Calculated properties

## (100)-oriented CuInS2 surface (Pnma, No. 62), 6.4 Å thick layer
HSE06 hybrid DFT results
E_surf: 0.20 J m-2

## HfTaGaC (P-3m1), (11-20) surface, 7.9 Å film
SevenNet-0 (machine-learned potential) results
E_surf: 2.02 J m-2

## (100)-oriented MgMnSi surface (P4/nmm, No. 129), 3.8 Å thick layer
HSE06 hybrid DFT results
remark: doubtful: it includes the strain energy of another functional's geometry
E_surf: 1.17 J m-2

## (010)-oriented Mg2GeO4 surface (Pbam, No. 55), 9.0 Å thick layer
DFT (PBEsol) results
E_surf: 1.34 J m-2